{"compound": "otherwise bare InN(10-10)", "system": "reaction CH3* + H* → CH4(g) (recombinative desorption) at two top atoms that face each other across a trough (In-CH3 and N-H), cell cross-section 1.61 nm² parallel to the surface", "method": "r2SCAN+rVV10", "C-H distance at the transition state (a bond that the reaction forms) [Å]": 1.36, "In-C distance at the transition state (a bond that the reaction breaks) [Å]": 2.48, "N-H distance at the transition state (a bond that the reaction breaks) [Å]": 1.40, "lower bound on the transition state's imaginary frequency [cm-1]": 1374}
{"compound": "otherwise bare InSb(110)", "system": "reaction CH3* + H* → CH4(g) (recombinative desorption) at two top atoms that face each other across a trough (In-CH3 and Sb-H), cell cross-section 1.80 nm² parallel to the surface", "method": "r2SCAN+rVV10", "C-H distance at the transition state (a bond that the reaction forms) [Å]": 1.66, "In-C distance at the transition state (a bond that the reaction breaks) [Å]": 2.39, "Sb-H distance at the transition state (a bond that the reaction breaks) [Å]": 1.91, "lower bound on the transition state's imaginary frequency [cm-1]": 1054}
{"compound": "H-terminated GaN(0001)", "system": "reaction B(C2H5)3(g) + H* → B(C2H5)2* + C2H6(g) (exchange with a surface group; the molecule's C atom bonds to the surface group's H atom, and the rest of the molecule stays on the surface) at a surface Ga atom, 0.75 ML H coverage, 1.05 nm² surface cell", "method": "r2SCAN+rVV10", "C-H distance at the transition state (a bond that the reaction forms) [Å]": 1.44, "B-C distance at the transition state (a bond that the reaction breaks) [Å]": 1.91, "Ga-H distance at the transition state (a bond that the reaction breaks) [Å]": 1.93, "lower bound on the transition state's imaginary frequency [cm-1]": 879}
{"compound": "hydrogen-terminated diamond(100) (2×1), a single H on every dimer atom", "system": "etch step (*C)2(*CH)CH + H(g) → (*C)2CH2 + *CH• (H• breaking the C-C dimer bond), simulation cell with a 1.01 nm² cross-section parallel to the surface", "method": "r2SCAN+rVV10", "C-H distance at the transition state (a bond that the reaction forms) [Å]": 1.58, "C-C distance at the transition state (a bond that the reaction breaks) [Å]": 2.02, "lower bound on the transition state's imaginary frequency [cm-1]": 1526}